ZrP2Se6 (R3) was studied in r²SCAN+rVV10, where its mean atomic volume equals 27 Å3/atom.

Within DFT (r2SCAN), Cu$_{2}$InGaSe$_{4}$ (I$\bar{4}$2m) (absolute temperature 300 K) is found to have a cubic-to-harmonic force ratio in percent at classical thermal displacements of 22, a percentage contribution of four-phonon processes to the scattering of heat-carrying phonons of 15 and a wave-like tunneling share of κ$_{L}$ in percent of 2.

Sr$_{4}$N$_{2}$F$_{5}$ (Immm) was studied in DFT (r2SCAN) (remark: has imaginary modes; without LO-TO splitting), where its highest optical phonon frequency at Γ equals 1230 cm⁻¹.

Ca3ZnAl4O10 (Pca21) was studied in hybrid DFT (HSE06), where its high-frequency dielectric constant equals 2.84, its optical refractive index equals 1.68, its double refraction equals 0.007, its reflectance in the transparent region below the gap equals 0.065 and its optical polarizability equals 20.8 Å³ per formula unit.